Simulation summary

orthorhombic Zr3TaSi2 (Fmm2); r²SCAN; B0: 152 GPa